{"compound": "Zn₃Hg₂S₃Te₂", "space_group": "Cm", "method": "r²SCAN", "enthalpy of formation [eV/atom]": -0.54}